Simulation summary

[r2SCAN+rVV10] a single Bi adatom on Au(111): d(ad–Au), shortest, most stable site = 2.72 Å, adatom z coordinate at its ground-state site, with the clean surface's topmost atom at z = 0 = 2.04 Å, net Bader charge at the lowest-energy adsorption site = 0.55 e, abs(μ_spin) on the adatom (Hirshfeld, lowest site) = 0.00 μ_B, hcp-hollow energy minus fcc-hollow energy = 0.146 eV